DFT results

MgC2 in No. 136, Br_Mg center, substitution level 1/16
functional: r²SCAN
net spin moment of the cell: 1 μB
largest spin moment on one atom: 0.259 μB

Pd2CuIn in No. 156, Li_Pd center (next to 3 In and 9 Pd), doped with 5.56% lithium
functional: GGA-PBEsol
density of states within about 0.4 eV of the Fermi level: 0.535 states/eV per atom

La7NdRh2Ag6 in Fmm2
functional: HSE
net magnetic moment: 0.07 μB per atom

Nb5Pd4Au in P4/mmm
functional: r2SCAN+D3(BJ)
remark: doubtful: it includes the strain energy of another functional's geometry
formation energy: -0.27 eV per atom

YbH2O2Cl(010) in No. 11, thickness t = 7.0 Å
functional: r²SCAN
remark: 4f levels left out
ionization potential: 7.46 eV

AuGeP2 in No. 122
functional: r²SCAN
lattice constant a: 5.567 Å
lattice constant c: 10.70 Å

In3Ga2PSb4 in Imm2, (100) surface, 6.6 Å film
functional: HSE
electron affinity: 4.39 eV

YAgSi(001) in No. 62, thickness t = 11.9 Å
functional: v2-sregTM
work function: 3.00 eV